{"formula": "monoclinic Sn4GeS4Se", "sg": "Cm, No. 8", "case": "Sb dopant on a Sn site (site 1 of 4), 1 in 12", "xc": "r2SCAN", "computed HOMO-LUMO gap [eV]": 0.000}
{"formula": "SnSi7Ge8", "sg": "P-42m", "case": "neutral Si vacancy (site 2 of 4), 32-atom cell", "xc": "r2SCAN", "computed HOMO-LUMO gap [eV]": 0.000}
{"formula": "monoclinic BaPt2P3", "sg": "P21/c, No. 14", "case": "Au dopant on a Pt site (site 2 of 3), 1 in 8", "xc": "TPSS", "computed HOMO-LUMO gap [eV]": 0.000}
{"formula": "monoclinic ordered PbS0.25Se0.75", "sg": "P21/m, No. 11", "case": "neutral vacant S site, 32-atom cell", "xc": "PBEsol", "computed HOMO-LUMO gap [eV]": 0.000}
{"formula": "rhombohedral AlB6N4P3", "sg": "R3m, No. 160", "case": "Ge dopant on a B site (site 2 of 6), 5.56% Ge", "xc": "LDA", "computed HOMO-LUMO gap [eV]": 0.000}
{"formula": "Cd2HgSe3", "sg": "R3", "case": "neutral Cd vacancy (site 2 of 2), 24-atom cell", "xc": "HSE06", "computed HOMO-LUMO gap [eV]": 0.000}
{"formula": "orthorhombic AgPS", "sg": "Pnma, No. 62", "case": "Bi dopant on a S site, 1 in 8", "xc": "PBEsol", "computed HOMO-LUMO gap [eV]": 0.000}
{"formula": "monoclinic In2Ga5P3Sb4", "sg": "Cm, No. 8", "xc": "HSE06", "computed HOMO-LUMO gap [eV]": 0.185}
{"formula": "hexagonal Mg3BN3", "sg": "P63/mmc, No. 194", "case": "Cr dopant on a Mg site (4-fold site), 1 in 18", "xc": "vdW-DF2", "computed HOMO-LUMO gap [eV]": 0.206}
{"formula": "ferroelectric LiTaO3", "sg": "R3c", "case": "Al substituting for Ta, 1 in 8", "xc": "DD-RSH-CAM", "computed HOMO-LUMO gap [eV]": 2.406, "total spin moment per cell [Bohr magnetons]": 2, "maximum spin magnetic moment on a single atom [Bohr magnetons]": 0.582}
{"formula": "monoclinic Hg2PCl2", "sg": "C2/m, No. 12", "case": "Cu dopant on a Hg site (next to 1 Cl and 1 P), 1 in 12", "xc": "HSEsol", "computed HOMO-LUMO gap [eV]": 1.470, "total spin moment per cell [Bohr magnetons]": 1, "maximum spin magnetic moment on a single atom [Bohr magnetons]": 0.587}
{"formula": "monoclinic Be3Cd2Zn2Se7", "sg": "Cm, No. 8", "case": "As dopant on a Se site (site 2 of 7), 1 in 21", "xc": "HSE06", "computed HOMO-LUMO gap [eV]": 0.000}
{"formula": "monoclinic B8PAs6Sb", "sg": "Cm, No. 8", "case": "neutral vacant As site (site 4 of 6), 32-atom cell", "xc": "HSE06", "computed HOMO-LUMO gap [eV]": 0.000, "total spin moment per cell [Bohr magnetons]": 1, "maximum spin magnetic moment on a single atom [Bohr magnetons]": 0.249}
{"formula": "triclinic In4Ga2P3Sb3", "sg": "P1, No. 1", "case": "Ge dopant on an In site (site 2 of 2), 1 in 8", "xc": "HSE06", "computed HOMO-LUMO gap [eV]": 0.000}
{"formula": "beta-GaSe", "case": "Li dopant on a Ga site, 1 in 16", "xc": "LDA", "computed HOMO-LUMO gap [eV]": 0.052}
{"formula": "cubic KRbU2O6", "sg": "Fm-3m, No. 225", "case": "neutral vacant Rb site, 40-atom cell", "xc": "HSE06", "computed HOMO-LUMO gap [eV]": 1.430, "total spin moment per cell [Bohr magnetons]": 7, "maximum spin magnetic moment on a single atom [Bohr magnetons]": 0.931}